## Sr2FeO2F2 in I4/mmm
r2SCAN results
energy of formation: -3.05 eV per atom

## Zn₂Cd₂SSe₂Te in Amm2, #38
PBEsol+D3 results
remark: doubtful: it includes the strain energy of another functional's geometry
energy of formation: -0.48 eV per atom

## TaCo2B4 in Immm
rVV10 results
remark: doubtful: it includes the strain energy of another functional's geometry
energy of formation: -0.44 eV per atom

## Pb₄Ir₂Pt₂C₃N in Fmmm, #69
HSE06 results
energy of formation: 0.71 eV per atom

## ZrAgCu in I4mm, #107
SevenNet-l3i5 (machine-learned potential) results
energy of formation: -0.07 eV per atom

## Ag₂HgGeTe₄ in I4̄2m, #121
r2SCAN+SOC results
energy of formation: -0.13 eV per atom

## CdAu2Al in Cm
PBEsol results
energy of formation: -0.23 eV per atom

## Zn₄SSe₂Te in Pmm2, #25
PBEsol results
energy of formation: -0.62 eV per atom

## Ba₅MgS₆ in C2/m, #12
r2SCAN+D3(BJ)-ATM results
energy of formation: -2.28 eV per atom

## Ca2MgSbAs in Cmc21
r2SCAN results
energy of formation: -1.15 eV per atom

## BaSrGa₂Ge₂ in P4mm, #99
SevenNet-0 (machine-learned potential) results
energy of formation: -0.42 eV per atom

## SrCaMgAsSb in Cmc2₁, #36
PBEsol results
energy of formation: -1.02 eV per atom